First-principles data

The band of the torsion of OH bonded to Si (one mode per cell) at the reacting site after the step O-H* + SiMe3(OMe) → O-SiMe2(OMe)* + CH4 on α-cristobalite SiO2(101) with 4.9 single silanols per nm² (1.6 nm² cell) was studied in r2SCAN+rVV10 (remark: not checked against measurements; the product may have lower forms; less sure, as it couples to atoms that were held), where its infrared intensity (per cell, field normal to the surface) equals 5.7 km/mol.